Simulation summary

| formula | system | theory | remark | Ga–S distance, CN(Ga) = 6 [Å] | Ga–Se distance, CN(Ga) = 6 [Å] | In–S distance, CN(In) = 4 [Å] | In–Se distance, CN(In) = 4 [Å] |
|---|---|---|---|---|---|---|---|
| an α-In2Se3-type monolayer of GaInS2Se (S-Ga-Se-In-S from the bottom) | the polar form is the one with its fourfold metal below, in the reversed form with its fourfold metal above, on the polar form's lattice | r²SCAN+rVV10 | not checked against measurements | 2.44 | 2.71 | 2.50 | 2.51 |